DFT results

crystal & space group & method & modulus of rigidity (G) [GPa] & modulus of elasticity [GPa] \\
\hline
La3Mn2Sb3O14 & R-3m & r2SCAN+U & 82 & 212 \\
ScFeGe & P-62m & r2SCAN & 73 & 181 \\
Hf4AuC2N & R-3m & r2SCAN & 131 & 325 \\
AgMn6As7O24 & P21/m & r2SCAN+U & 34 & 88 \\